Within RPBE//rev-vdW-DF2, the reaction Ru(dmpd)2* + H* → Ru(dmpd)* + Hdmpd* on Ru(10-11) (Hdmpd: 2,4-dimethyl-1,3-pentadiene, dmpd: 2,4-dimethylpentadienyl) (remark: the path may rise further; a lower path, on which other bonds change too, may exist; only an estimate, as no saddle converged) is found to have an activation barrier from the separately adsorbed reactants of 0.53 eV.

the reaction Rh(MeCp)(chd)* + O* → Rh(cyclo[C(CH2)CHCHCHCH])(chd)* + OH* on Rh(111) precovered with 7.6 O per nm² (1.57 nm² cell, chd: 1,3-cyclohexadiene) was studied in RPBE//rev-vdW-DF2 (remark: includes a transfer of charge that depends on the cell, and is probably overstated; the layer has a lower arrangement that the search missed; the layer rearranges into a higher form than its reference, and a lower one may exist; the search may have missed a lower arrangement of the layer), where its activation barrier from the separately adsorbed reactants equals 1.60 eV.